Simulation summary

- spinel nickel germanate, Se on the Ge site, 1 in 8: GGA-PBEsol calculated widest gap near the Fermi level 0.350 eV, calculated gap between filled and empty levels 0.350 eV